Simulation summary

formula, space group, system, theory, magnetization M [μB/atom], observed
CrPt3, I4/mmm, spins 90° spiral, DFT-PBEsol, 0.00, "CrPt3 (Cu3Au type, Pm-3m): saturation moment per atom 0.545 μB (0 K, ordered state)"